Computed values

With HISS, we obtain for a Cr interstitial defect complexed with a B substitutional in c-elemental silicon (total spin moment of 4 μB in the +1 charge state and 5 μB in the 0 charge state) (remark: such values missed their lab check) an emission linewidth at 0 K for electron capture by the +1 charge state of 0.07 eV and an emission FWHM at 0 K for hole capture in charge state 0 of 0.07 eV.

Calculations on Cr on Zn's site in zinc-blende ZnSe [F-43m] (net spin 3 μB at charge +1 and 4 μB at charge 0) with hybrid DFT (HSE06) (remark: such values missed their lab check) yield an emission linewidth at 0 K for electron capture by the +1 charge state of 0.19 eV.

With DD-r2SCAN, we obtain for an O interstitial complexed with Zr at the Si position in α-quartz silicon(IV) oxide (total magnetization (μB): 1 for q = -1, 0 for q = -2, metastable minimum for q = -1) (remark: such values missed their lab check) an emission linewidth at 0 K for electron capture by the -1 charge state of 0.75 eV and an emission FWHM at 0 K for hole capture in charge state -2 of 0.73 eV.

Calculations on Pb at the Cd position in sphalerite-type cadmium(II) telluride (total spin moment of 0 μB in the +2 charge state and 1 μB in the +1 charge state) with HISS (remark: such values missed their lab check) yield an emission linewidth at 0 K for electron capture by the +2 charge state of 0.17 eV.

With DD-r2SCAN, we obtain for a C interstitial complexed with Mg at the Si position in 4H-carborundum (k configuration on the Si sublattice, M(q = -1) = 1 μ_B, M(q = -2) = 0 μ_B) (remark: such values missed their lab check) an emission FWHM at 0 K for hole capture in charge state -2 of 0.47 eV.

Calculations on N at the O position in sapphire (aluminum(III) oxide) (total spin moment of 0 μB in the +3 charge state and 1 μB in the +2 charge state) with DD-r2SCAN (remark: it has rearranged away from the named sites; a lower electronic state was found; such values missed their lab check) yield an emission linewidth at 0 K for electron capture by the +3 charge state of 1.22 eV.

Calculations on a vacancy of O next to interstitial H in monoclinic HfO2 [P21/c] (on the O site with 3 Hf neighbours at a mean 2.08 Å, net spin 1 μB at charge +2 and 0 μB at charge +1, in a metastable form at charge +1) with HISS (remark: one charge is never the lowest (negative U); the pair isn't bound at some charges; the host also self-traps holes; such values missed their lab check) yield an emission FWHM at 0 K for hole capture in charge state +1 of 0.50 eV.

With DD-r2SCAN, we obtain for a Ga vacancy complexed with Ca at the Ga position in hexagonal gallium mononitride (total spin moment of 1 μB in the +1 charge state and 0 μB in the 0 charge state) (remark: the same atoms are lower as another defect; such values missed their lab check) an emission linewidth at 0 K for electron capture by the +1 charge state of 0.42 eV.

Calculations on Cu at the In position in zincblende indium monophosphide [F-43m, no. 216] (total spin moment of 1 μB in the -1 charge state and 0 μB in the -2 charge state) with HISS (remark: such values missed their lab check) yield an emission linewidth at 0 K for electron capture by the -1 charge state of 0.13 eV and an emission FWHM at 0 K for hole capture in charge state -2 of 0.12 eV.

With DFT (r2SCAN), we obtain for Rh at the Ti position in rutile titanium(IV) oxide [P4₂/mnm, no. 136] (m = 2 μB (q = +1) and 1 μB (q = 0), metastable geometry for q = +1 and 0) (remark: depends on the cell's size; such values missed their lab check) an emission linewidth at 0 K for electron capture by the +1 charge state of 0.45 eV.

With HISS, we obtain for Bi at the Zr position in monoclinic zirconium(IV) oxide [P2₁/c, no. 14] (total spin moment of 0 μB in the +1 charge state and 1 μB in the 0 charge state) (remark: one charge is never the lowest (negative U); the host also self-traps holes; such values missed their lab check) an emission FWHM at 0 K for hole capture in charge state 0 of 0.61 eV.

Calculations on Si on Y's site in cubic Y2O3 [Ia-3] (on the Y site with 6 O neighbours at a mean 2.28 Å, net spin 1 μB at charge +2 and 0 μB at charge +1) with hybrid DFT (HSE06) (remark: such values missed their lab check) yield an emission linewidth at 0 K for electron capture by the +2 charge state of 0.56 eV.